Computed values

r²SCAN predicts that the (131) facet of Ba2YAs3 (No. 12) has a γ_surf of 0.02 J m-2.

Boltzmann equation in r2SCAN, with Y's mass set to 24.3 gives YGaTeO6 (No. 163) (temperature: 300, mass of: Y, mass: 24.3) a relative coherence contribution to the lattice thermal conductivity at 300 K (BTE, r2SCAN, one element's mass changed) of 4.44 %, a four-phonon scattering fraction for heat-carrying modes at 300 K from the Boltzmann transport equation with r2SCAN and an altered atomic mass for one element of 2.1 %, a phonon MFP at 50% κL accumulation at 300 K from the r2SCAN BTE with the atomic mass of one element modified of 59.2 nm, a lattice thermal conductivity along the a axis at 300 K from the Boltzmann transport equation in r2SCAN with the atomic mass of one element changed of 13.60 W m⁻¹ K⁻¹, a phonon thermal conductivity along the b axis at T = 300 K from r²SCAN Boltzmann transport calculations with the mass of one atomic species modified of 13.60 W m⁻¹ K⁻¹ and a κL along c at 300 K (r2SCAN BTE, mass of one atomic species changed) of 9.61 W m⁻¹ K⁻¹.

r²SCAN predicts that BiSbO4 (P-1) has a formation energy of -1.48 eV/atom.

r2SCAN+U gives Ca3Fe2Zr2SiO12 (I41/acd) a formation energy of -3.13 eV/atom.

r2SCAN+rVV10 predicts that CdZnTe2 (I-42d) has a calculated Kane energy parameter of the lowest vertical band-to-band transition of 13.52 eV.

r²SCAN gives HfZr2N4 (No. 62) a B0 of 186 GPa.

HSE06 predicts that CuZn2GaTe4 (No. 121) has a calculated energy gap of 1.70 eV.

HSE06 predicts that FeIrO4 (No. 65) (temperature: 300) (remark: without scattering by spins) has a κL along the highest-κL direction (BTE, HSE06, 300 K) of 46.83 W m⁻¹ K⁻¹, a HSE06-BTE average κ_lat at 300 K with no isotope scattering of 28.52 W m⁻¹ K⁻¹, a κph(300 K) along a from HSE06 Boltzmann transport calculations of 15.37 W m⁻¹ K⁻¹, a κ_lat along the b axis at 300 K from the phonon Boltzmann equation in HSE06 of 22.96 W m⁻¹ K⁻¹ and a κL,c (300 K, BTE, HSE06) of 46.83 W m⁻¹ K⁻¹.

the bands' velocities (r2SCAN, with PBEsol's spin-orbit correction) gives Pt3TlAs (No. 99) a r2SCAN plasma frequency of 2.95 eV.

r2SCAN+rVV10 predicts that AlSe (No. 160) has a formation energy of -0.82 eV/atom.

Boltzmann equation in r2SCAN+rVV10, with Ca's mass set to 24.3 predicts that Ca2In2SeS4 (No. 164) (temperature: 300, mass of: Ca, mass: 24.3) has a relative coherence contribution to the lattice thermal conductivity at 300 K (BTE, r2SCAN, one element's mass changed) of 1.80 %, a four-phonon scattering fraction for heat-carrying modes at 300 K from the Boltzmann transport equation with r2SCAN and an altered atomic mass for one element of 10.4 %, a phonon MFP at 50% κL accumulation at 300 K from the r2SCAN BTE with the atomic mass of one element modified of 41.4 nm, a lattice thermal conductivity along the a axis at 300 K from the Boltzmann transport equation in r2SCAN with the atomic mass of one element changed of 10.24 W m⁻¹ K⁻¹, a phonon thermal conductivity along the b axis at T = 300 K from r²SCAN Boltzmann transport calculations with the mass of one atomic species modified of 10.24 W m⁻¹ K⁻¹ and a κL along c at 300 K (r2SCAN BTE, mass of one atomic species changed) of 2.14 W m⁻¹ K⁻¹.

strained cells' stresses (r2SCAN+rVV10) gives Zn4Se3S (R3m) an AMSET input longitudinal modulus of 112 GPa.

r²SCAN gives the (101) facet of YZrGa3 (No. 63) a workfunction of 4.16 eV.

r2SCAN+U gives Sr2GaNbO6 (No. 87) a high-frequency dielectric constant of 4.39, a wavenumber of the lowest optical phonon at the Γ point of 22 cm⁻¹ and a highest zone-centre phonon wavenumber with the longitudinal-optical (LO) correction of 834 cm⁻¹.

r²SCAN gives the (221) facet of L12 VPd3 a workfunction of 4.49 eV.

r²SCAN predicts that Gd7Ir2Se2 (Imm2) has a volumetric mass density of 9.59 g/cm3, an energy above the convex hull of competing phases of 27 meV per atom, an atomisation energy per atom of 5.42 eV/atom and a N(EF) of 0.55 per eV per atom.

r2SCAN+rVV10 gives AgIn3As2Se2 (P-4m2) a G of 19 GPa and a tensile modulus of 50 GPa.

r²SCAN predicts that Ir2ZrSi (Cmcm) has a volume per atom of 15.5 A^3/atom.

Boltzmann equation in r2SCAN gives Na2GeO3 (Cmc21) an off-diagonal fraction κOD/κL at 300 K (BTE, r2SCAN) of 7.77 %, a lattice thermal conductivity anisotropy ratio κ_max/κ_min at 300 K (BTE, r2SCAN) of 1.43, a 300 K lattice thermal conductivity (LTC) in the lowest-κ direction from r2SCAN Boltzmann transport calculations of 4.31 W m⁻¹ K⁻¹, an average phonon broadening relative to mode frequency at 300 K from the BTE with the r2SCAN functional of 2.71 % and a κl,avg at T = 300 K (r²SCAN) of 4.99 W m⁻¹ K⁻¹.

r2SCAN+rVV10 gives Au4InSb3 (P-6m2) a B0 of 97 GPa.

r²SCAN gives the (110) surface of TaW3 (Immm) a γ_surf of 3.77 J m-2.

PBEsol predicts that Ti5NbC3 (No. 12) has a volume per atom of 13.1 A^3/atom.

HSE06, of the electrons alone, at long wavelengths predicts that KLa2NbO6 (C2/m) has a birefringence δ of 0.036 and a refractive index (RI) of 1.911.

r2SCAN, with independent particles gives Sc3Ni4Ge4 (No. 71) an extinction coefficient k of the film at 365 nm of 2.28 and a refractive index n of the film at 365 nm of 2.42.